Crystal	Case	Theory	Remark	Result
(0001)-oriented β-Si3N4 with surface concentrations of 6.0 × 10¹⁴ NH2/cm² and 6.0 × 10¹⁴ NH/cm²	O atom (in Cl2OV; bonded to V) of the adsorbed product of the step N-H* + VOCl3 → N-VOCl2* + HCl, coverage 0.67 per nm²	PBEsol ΔSCF on r²SCAN+rVV10 geometries	its lab check passed, but had no case like this; the product may have lower forms; less sure, as electrons probably drifted into a level that the hole pulls down	binding energy E_b of the oxygen 1s level with respect to the vacuum level of the surface without adsorbates (calibrated to one measured line) 535.03 eV
hydroxylated m-ZrO2(-111) at a bridging OH coverage of 4.5 nm⁻²	surface O atom (bonded to 3 Zr, and to Zr of the adsorbate; 0.8 Å below the adsorbate-free surface's top heavy atom) beside intact adsorbed ZrCp(NMe2)3, coverage 0.75 per nm²	PBEsol ΔSCF on r²SCAN+rVV10 geometries	its lab check passed, but had no case like this; partly dissociated, with a bond stretched by over 18%; a bond of the surface opens	binding energy E_b of the oxygen 1s level with respect to the vacuum level of the surface without adsorbates (calibrated to one measured line) 534.54 eV; O 1s BE shift from the substrate signal -0.28 eV
bare, unpassivated amorphous Al2O3	surface O atom (bonded to 2 Al, and to Ti of the adsorbate; 0.2 Å above the adsorbate-free surface's top heavy atom) beside intact adsorbed TiCl4, coverage 0.90 per nm²	HSE06 ΔSCF on r²SCAN+rVV10 geometries	its lab check passed, but had no case like this; one small patch, and a learned potential made the glass; at best metastable, as a reacted form is lower	binding energy E_b of the oxygen 1s level with respect to the vacuum level of the surface without adsorbates (calibrated to one measured line) 536.84 eV; O 1s BE shift from the substrate signal 0.02 eV
bare rutile TiO2(110)	surface O atom (bonded to Ti, and to Mo of the adsorbate; 0.7 Å above the adsorbate-free surface's top heavy atom) beside reacted MoF6 (split into F4MoO (with O from the slab, on O and Ti) and 2 × F (on Ti)), coverage 0.87 per nm²	HSE06 ΔSCF on r²SCAN+rVV10 geometries	its lab check passed, but had no case like this; other products may be lower	binding energy E_b of the oxygen 1s level with respect to the vacuum level of the surface without adsorbates (calibrated to one measured line) 536.13 eV; O 1s BE shift from the substrate signal -0.01 eV
hydroxylated wurtzite ZnO(0001) (5.6 bridging OH/nm²)	surface O atom (bonded to 3 Zn, and to Sn of the adsorbate; level with the adsorbate-free surface's top heavy atom) beside the adsorbed product of the step O-H* + SnMe4 → O-SnMe3* + CH4, coverage 0.92 per nm²	r²SCAN ΔSCF on r²SCAN+rVV10 geometries	its lab check passed, but had no case like this; the slab has an unscreened polarization field; the slab's own field lowers the top's lines by roughly 0.2 eV against the substrate's; the product may have lower forms	binding energy E_b of the oxygen 1s level with respect to the vacuum level of the surface without adsorbates (calibrated to one measured line) 533.29 eV; O 1s BE shift from the substrate signal 0.02 eV; O 1s BE shift from the substrate line (initial-state part only) 0.02 eV
clean monoclinic HfO2(001) slab	surface O atom (bonded to 2 Hf, and to C of the adsorbate; 0.2 Å below the adsorbate-free surface's top heavy atom) beside intact adsorbed CO2, coverage 0.95 per nm²	r²SCAN ΔSCF on r²SCAN+rVV10 geometries	its lab check passed, but had no case like this; the surface is metastable, as it has a lower form	binding energy E_b of the oxygen 1s level with respect to the vacuum level of the surface without adsorbates (calibrated to one measured line) 538.11 eV; O 1s BE shift from the substrate signal 2.06 eV; O 1s BE shift from the substrate line (initial-state part only) 1.17 eV; O 1s core-level shift from the substrate line (final-state part only) 0.89 eV
(101) face of alpha-cristobalite SiO2 carrying 4.9 hydroxyls per square nanometre as single silanols	surface O atom (bonded to Si, and to Sb of the adsorbate; 0.3 Å below the adsorbate-free surface's top heavy atom) beside the adsorbed product of the step O-Sb(OEt)2* + H2O → O-Sb(OH)(OEt)* + EtOH (earlier: Sb(OEt)3 binds at O-H and loses OEt as EtOH), coverage 0.61 per nm²	PBEsol ΔSCF on r²SCAN+rVV10 geometries	its lab check passed, but had no case like this; the product may have lower forms; less sure, as electrons probably drifted into a level that the hole pulls down	binding energy E_b of the oxygen 1s level with respect to the vacuum level of the surface without adsorbates (calibrated to one measured line) 537.33 eV; O 1s BE shift from the substrate signal -0.61 eV
amorphous Al2O3 between Mo(110) electrodes with 6.2 more O per nm²	O atom (bonded to 2 Al at 1.70 to 1.72 Å with an angle of 142°; 3.1 Å from the defect's centre; 2.7 Å into the amorphous Al2O3 from the electrode's outer plane) at Si on Mo's site (0.3 Å into the electrode from the electrode's outer plane) in a stack	r²SCAN ΔSCF	atoms' shifts narrowly missed their lab check; one small model of the interface; the stack has a lower, rebuilt form; the oxide's binding energies are probably too high	O 1s BE (vs. E_F, calibrated to one measured line) 530.25 eV
clean Cu(111)	O atom (bonded to P, and to Cu of the surface) of intact adsorbed BuPO3H2, coverage 0.67 per nm²	RPBE ΔSCF on r²SCAN+rVV10 geometries	its lab check passed, but had no case like this	O 1s binding energy (referenced to the Fermi level, calibrated to one measured line) 531.29 eV
Si0.5Ge0.5(100)-p(2×2) (clean, asymmetric-dimer model)	O atom (in O3Ru; bonded to Ru, and to Si and Ge of the surface; one of 2 alike) of reacted RuO4 (split into ORu (on Ge and Si), 2 × O (on Ge and Si) and O (on Si)), coverage 0.82 per nm²	r²SCAN ΔSCF on r²SCAN+rVV10 geometries	its lab check passed, but had no case like this; one random arrangement of the alloy; other products may be lower	binding energy E_b of the oxygen 1s level with respect to the vacuum level of the surface without adsorbates (calibrated to one measured line) 535.39 eV
hydroxylated hexagonal La2O3(0001) with a surface OH concentration of 10.0 × 10¹⁴ cm⁻²	surface O atom (bonded to 2 H and 2 La; donating 2 H bonds to O; 0.2 Å above the adsorbate-free surface's top heavy atom) beside reacted SiH2I2 (split into H2ISi (on O) and I (on La)), coverage 0.83 per nm²	r²SCAN ΔSCF on r²SCAN+rVV10 geometries	its lab check passed, but had no case like this; one of several forms of this termination; the surface is metastable, as it has a lower form; other products may be lower; a little less sure, as it converged slowly	binding energy E_b of the oxygen 1s level with respect to the vacuum level of the surface without adsorbates (calibrated to one measured line) 536.15 eV
bare Ge(100) in the p(2×2) buckled-dimer reconstruction	O atom (bonded to C; O-C 1.16 Å) of intact adsorbed dicobalt hexacarbonyl tert-butylacetylene, coverage 0.78 per nm²	HSE06 ΔSCF on r²SCAN+rVV10 geometries	its lab check passed, but had no case like this; partly dissociated, with a bond stretched by over 18%	binding energy E_b of the oxygen 1s level with respect to the vacuum level of the surface without adsorbates (calibrated to one measured line) 537.08 eV
MgO with a hydroxylated (111) face carrying bridging OH at an areal density of 13.1 nm⁻²	surface O atom (bonded to H and 3 Mg, and to In of the adsorbate; donating 2 H bonds to O; 0.2 Å above the adsorbate-free surface's top heavy atom) beside intact adsorbed InMe3, coverage 1.09 per nm²	PBEsol ΔSCF on r²SCAN+rVV10 geometries	its lab check passed, but had no case like this	binding energy E_b of the oxygen 1s level with respect to the vacuum level of the surface without adsorbates (calibrated to one measured line) 534.30 eV; O 1s BE shift from the substrate signal 1.94 eV
clean Pt(111)	O atom (in C5MoO5; bonded to C and Mo) of reacted Mo(CO)6 (split into C5MoO5 (on Pt) and CO (on Pt)), coverage 0.94 per nm²	PBEsol ΔSCF on r²SCAN+rVV10 geometries	its lab check passed, but had no case like this; other products may be lower	O 1s binding energy (referenced to the Fermi level, calibrated to one measured line) 530.97 eV
bare GaN(10-10)	O atom (bonded to C, and to Ga of the surface) of intact adsorbed HCOOH, coverage 1.01 per nm²	r²SCAN ΔSCF on r²SCAN+rVV10 geometries	its lab check passed, but had no case like this; at best metastable, as a reacted form is lower	binding energy E_b of the oxygen 1s level with respect to the vacuum level of the surface without adsorbates (calibrated to one measured line) 535.37 eV
clean Ir(111)	O atom (in C5O5W; bonded to C; O-C 1.17 Å; one of 2 alike) of the adsorbed product of the step W(CO)6 → W(CO)5* + CO*, coverage 0.98 per nm²	RPBE ΔSCF on r²SCAN+rVV10 geometries	its lab check passed, but had no case like this; the product may have lower forms	O 1s binding energy (referenced to the Fermi level, calibrated to one measured line) 530.82 eV